Computed values

[DFT-PBEsol] (0001)-oriented rhombohedral Ga13C2 surface (space group R-3m), 11.9 Å film: electron work function = 3.79 eV